Computed values

According to r²SCAN (VASP), Te on C's site at the intrinsic stacking fault on (111) in C [Fd-3m] (charge 0) has a Bader charge of Te (on the site nearest the fault plane) of 1.7 e, a shortest Te-C distance (on the site nearest the fault plane) of 1.907 Å, a displacement of Te off its site (on the site nearest the fault plane) of 0.15 Å, a Bader charge of Te (far from the fault) of 1.7 e, a shortest Te-C distance (far from the fault) of 1.921 Å and a displacement of Te off its site (far from the fault) of 0.23 Å.
At the r2SCAN level, the vacancy–Ag complex (VTe–AgCd) in zinc-blende CdTe (q = +1) shows a Bader charge of Te (mean over 3 atoms 3.4 Å from the defect's centre) of -0.53 e, a Bader charge of Cd (mean over 3 atoms 4.4 Å from the defect's centre) of 0.57 e, a Bader charge of Cd (mean over 3 atoms 4.8 Å from the defect's centre) of 0.60 e, a Bader charge of Te (mean over 2 atoms 5.0 Å from the defect's centre) of -0.58 e, a Bader charge of Cd (mean over 3 atoms 5.5 Å from the defect's centre) of 0.60 e and a Bader charge of Te (mean over 3 atoms 6.2 Å from the defect's centre) of -0.59 e.